Simulation summary

* low-density a-InGaZnO4 model with ρ = 5.24 g·cm⁻³, O atom (bonded to 1 In, 1 Ga and 1 Zn at 1.80 to 2.10 Å), defect-free, quenched sample 3: r²SCAN (remark: such values missed their lab check; a learned potential made the glass) quadrupole coupling C_Q of ¹⁷O 5.55 MHz, field-gradient asymmetry η 0.29
* amorphous Ga-Zn-O with Ga:Zn = 2:1, O atom (bonded to 3 Ga; 2.97 Å from the defect) at interstitial H (charge -1; as H on metal; nearest metals Zn at 1.6 Å, Zn at 1.7 Å, Zn at 2.4 Å, Zn at 2.8 Å and Ga at 3.5 Å): LAK on r2SCAN geometries (remark: such values missed their lab check; a learned potential made the glass; usually not the lowest form at this charge; includes a lasting rearrangement of the glass) quadrupole coupling C_Q of ¹⁷O 4.65 MHz